At the ωB97M-V//ωB97X-D3(BJ) level, the gas-phase dissociative ionization e⁻ + SiCl(NMe2) → SiCl⁺ + NMe2 + 2 e⁻ (remark: not checked against measurements) shows a thermodynamic threshold energy at 0 K of 11.20 eV.

According to unimolecular rate theory on ωB97M-V//PBE0-D3(BJ), gaseous Pt(CH3)2(cod) (10 Pa in 100 Pa of N2, cod: 1,5-cyclooctadiene) (remark: this method missed its lab check on main-group rates; faster routes may be missing) has a log10 of the upper-bound overall first-order rate of one-step unimolecular decomposition in s⁻¹ at 100 °C of -12.1, a log10 of the upper-bound overall first-order rate of one-step unimolecular decomposition in s⁻¹ at 200 °C of -5.3, a log10 of the upper-bound overall first-order rate of one-step unimolecular decomposition in s⁻¹ at 300 °C of -0.9, a log10 of the upper-bound overall first-order rate of one-step unimolecular decomposition in s⁻¹ at 400 °C of 2.2 and a lower bound on decomposition temperature T_dec, defined by a total one-step unimolecular rate of 0.01 s⁻¹ of 270 °C.